Calculated properties

WC-type NbN (P-6m2), (11-20) surface, 10.2 Å film / LDA / avg. NN distance r_NN: 2.141 Å / distance between the top and bottom atomic planes of the slab: 8.570 Å / shortest interatomic distance: 2.032 Å
ordered SrHf0.5Zr0.5O3(100) (No. 87), 5.7 Å film / GGA-PBEsol / avg. NN distance r_NN: 2.080 Å / distance between the top and bottom atomic planes of the slab: 4.745 Å / shortest interatomic distance: 1.917 Å
WMo2Si6(001) (No. 21), 19.7 Å film / GGA-PBEsol / avg. NN distance r_NN: 2.519 Å / distance between the top and bottom atomic planes of the slab: 17.62 Å / shortest interatomic distance: 2.429 Å
GaAlSb2 (R3m), (11-20) surface, 4.3 Å film / LDA / avg. NN distance r_NN: 2.592 Å / distance between the top and bottom atomic planes of the slab: 2.770 Å / shortest interatomic distance: 2.577 Å
Co2Si-type Ni2Ge(010), 7.6 Å film / GGA-PBEsol / avg. NN distance r_NN: 2.357 Å / distance between the top and bottom atomic planes of the slab: 6.028 Å / shortest interatomic distance: 2.325 Å
Ti3CN2(10-10) (No. 164), 5.2 Å film / GGA-PBE / avg. NN distance r_NN: 1.938 Å / distance between the top and bottom atomic planes of the slab: 4.021 Å / shortest interatomic distance: 1.905 Å
FeB-type TiB(001), 9.1 Å film / GGA-PBEsol / avg. NN distance r_NN: 2.014 Å / distance between the top and bottom atomic planes of the slab: 7.963 Å / shortest interatomic distance: 1.741 Å
Heusler MnCo2Si(110), 7.9 Å film / GGA-PBEsol / avg. NN distance r_NN: 2.349 Å / distance between the top and bottom atomic planes of the slab: 6.114 Å / shortest interatomic distance: 2.287 Å
1T-Sc2CCl2 (No. 164), 2D slab, 2 layers / r2SCAN+rVV10 / avg. NN distance r_NN: 2.431 Å / vertical distance between the top and bottom atoms: 14.65 Å / average spacing between adjacent layers: 8.875 Å
CeSi(010) (No. 62), 3.8 Å film / GGA-PBEsol / avg. NN distance r_NN: 2.656 Å / distance between the top and bottom atomic planes of the slab: 2.017 Å / shortest interatomic distance: 2.360 Å
LiBeP (P4/nmm), (100) surface, 9.0 Å film / GGA-PBE / avg. NN distance r_NN: 2.281 Å / distance between the top and bottom atomic planes of the slab: 7.341 Å / shortest interatomic distance: 2.086 Å
orthorhombic CrI2, 2D slab, 2 layers / PBE+D3(BJ) / avg. NN distance r_NN: 2.741 Å / vertical distance between the top and bottom atoms: 9.928 Å / average spacing between adjacent layers: 6.632 Å